Rb3BO3 (P63/m, #176) was studied in DFT (PBE), where its ρ equals 2.70 g cm⁻³, its signed distance to the hull of all other phases (positive above) equals -97 meV atom⁻¹ and its cohesive energy per atom equals 4.42 eV per atom.
Within DFT (r2SCAN), BaCdH4 (Cmc21, #36) is found to have a ρ of 4.75 g cm⁻³ and a cohesive energy per atom of 2.37 eV per atom.
Within DFT (r2SCAN), BaPd4Se6 (C2/m, #12) is found to have a ρ of 6.34 g cm⁻³, a signed distance to the hull of all other phases (positive above) of 32 meV atom⁻¹ and a cohesive energy per atom of 3.76 eV per atom.
Within DFT (r2SCAN), ε-VO(PO4) (Cc, #9) is found to have a ρ of 3.29 g cm⁻³, a signed distance to the hull of all other phases (positive above) of -72 meV atom⁻¹ and a cohesive energy per atom of 5.61 eV per atom.
Within DFT (r2SCAN), Li2Ba2Ir2O9 (C2, #5) is found to have a ρ of 7.05 g cm⁻³, a signed distance to the hull of all other phases (positive above) of 85 meV atom⁻¹ and a cohesive energy per atom of 4.84 eV per atom.
Within DFT (r2SCAN), ReRuP (Pnma, #62) is found to have a ρ of 13.33 g cm⁻³, a signed distance to the hull of all other phases (positive above) of 75 meV atom⁻¹, a cohesive energy per atom of 6.09 eV per atom and a DOS(EF) of 0.18 per eV per atom.
Tl3YF6 (P21/c) was studied in DFT (r2SCAN), where its ρ equals 6.64 g cm⁻³, its signed distance to the hull of all other phases (positive above) equals 48 meV atom⁻¹ and its cohesive energy per atom equals 4.45 eV per atom.
Within DFT (r2SCAN), ScCrS3 (R-3, #148) is found to have a ρ of 3.36 g cm⁻³, a signed distance to the hull of all other phases (positive above) of 74 meV atom⁻¹ and a cohesive energy per atom of 4.82 eV per atom.
Bi4MnSe7 (C2/m, #12) was studied in r2SCAN+rVV10, where its ρ equals 7.28 g cm⁻³, its signed distance to the hull of all other phases (positive above) equals 10 meV atom⁻¹ and its cohesive energy per atom equals 3.22 eV per atom.
Bi2CoFeO6 (I4mm, #107) was studied in PBE+U, where its ρ equals 7.57 g cm⁻³.
Within DFT (r2SCAN), SmMgCu (P-62m, #189) is found to have a ρ of 5.97 g cm⁻³, a signed distance to the hull of all other phases (positive above) of 8 meV atom⁻¹ and a DOS(EF) of 0.84 per eV per atom.
Rh6IrB3 (P63mc, #186) was studied in DFT (r2SCAN), where its ρ equals 12.02 g cm⁻³, its signed distance to the hull of all other phases (positive above) equals 40 meV atom⁻¹, its cohesive energy per atom equals 6.08 eV per atom and its DOS(EF) equals 0.86 per eV per atom.
Ra2LaBiO6 (C2/m, #12) was studied in DFT (r2SCAN), where its ρ equals 8.45 g cm⁻³, its signed distance to the hull of all other phases (positive above) equals -100 meV atom⁻¹ and its cohesive energy per atom equals 5.15 eV per atom.
Within DFT (r2SCAN), ZrCr4As2 (P42/mnm, #136) is found to have a ρ of 6.75 g cm⁻³, a signed distance to the hull of all other phases (positive above) of 173 meV atom⁻¹, a cohesive energy per atom of 3.95 eV per atom and a DOS(EF) of 0.45 per eV per atom.
Within DFT (r2SCAN), BaCuCrTe3 (Cmcm, #63) is found to have a ρ of 6.29 g cm⁻³, a cohesive energy per atom of 3.58 eV per atom and a DOS(EF) of 0.182 per eV per atom.
Within DFT (r2SCAN), SrCu2O4 (Fmmm, #69) (non-spin-polarized) is found to have a ρ of 4.75 g cm⁻³ and a cohesive energy per atom of 4.44 eV per atom.